{"formula": "ZrPt", "sg": "Cmcm", "case": "(110) surface", "xc": "r2SCAN", "surface energy [J/m2]": 1.92}
{"formula": "delta-Pd2Al3", "case": "(10-10) facet", "xc": "r2SCAN", "surface energy [J/m2]": 1.57}
{"formula": "Pb2CdO2Cl2", "sg": "C2/m", "case": "(001) surface", "xc": "r2SCAN+rVV10", "surface energy [J/m2]": 0.19}
{"formula": "tetragonal MoSi2", "case": "(103) facet", "xc": "r2SCAN", "surface energy [J/m2]": 2.42}
{"formula": "YIr2B2C", "sg": "I4/mmm", "case": "(112) facet", "xc": "r2SCAN", "surface energy [J/m2]": 1.70}